DFT results

SrTiO3 (space group No. 221), cubic perovskite, (001)[110] shear, remaining stress components relaxed | DFT (r2SCAN) (remark: in r2SCAN the structure is unstable, or nearly so, even before it's strained) | distance between the Sr-O neighbours that the load stretches most (at 38.5% shear strain): 3.333 Å